Computed values

| compound | symmetry | case | functional | result |
|---|---|---|---|---|
| TaTe2 | P-1 | - | r2SCAN+D4 | total magnetic moment per atom 0.0 Bohr magnetons per atom |
| Fe8Ga | I4/mmm | (310) surface | DFT (r2SCAN) | surface energy per unit area 2.3 J/m^2 |
| Ba11Ca6MgB12N24 | Cm | - | hybrid DFT (HSE06) | computed band-gap energy (incl. SOC) 3.31 eV |
| Ti2Nb4Hg4Al2C3 | R-3m | - | r2SCAN+rVV10 | density 9.48 g/cm^3; ΔE vs. competing phases 11 meV atom⁻¹; cohesive energy (E_coh) 5.21 eV atom⁻¹; N(EF) 0.38 per eV per atom |
| CaRhGe3 | Pm-3n | - | DFT (r2SCAN) | volume per atom 18 A^3/atom |
| BaMg2Sb2 | P-3m1 | - | an optimally tuned hybrid with spin-orbit coupling | computed band gap 1.4 eV |
| NaCa6O6(O2) | P2_1/c | - | r2SCAN+U | formation energy -2.8 eV atom⁻¹ |
| PdS2 | P-1 | (01-1) surface | r2SCAN+rVV10 | surface energy per unit area 0.8 J/m^2 |
| Cu3Cd2Al | P4132 | - | DFT (r2SCAN) | volume per atom 15 A^3/atom |
| Mg10VO12 | C2 | - | r2SCAN+U | volume per atom 10 A^3/atom |
| La2InAlTa2O10 | C2/c | - | DFT (r2SCAN) | density 7.15 g/cm^3; ΔE vs. competing phases 76 meV atom⁻¹; cohesive energy (E_coh) 6.81 eV atom⁻¹ |
| pyrochlore La2Hf2O7 | Fd-3m | - | a learned potential, on slabs that it relaxed and DFT didn't | area-weighted surface energy of the Wulff shape (MLIP-relaxed slabs, no DFT relaxation) 1.58 J/m^2; fractional contribution of the dominant facet family to the Wulff surface area, using MLFF-relaxed rather than DFT-relaxed slabs 98 %; flatness of the equilibrium crystal shape from slabs relaxed with a machine-learning potential rather than DFT 1; equilibrium morphology elongation (slabs optimised with an ML potential, not with DFT) 1; sphericity of the equilibrium crystal shape from slabs relaxed with a machine-learning potential rather than DFT 0.93 |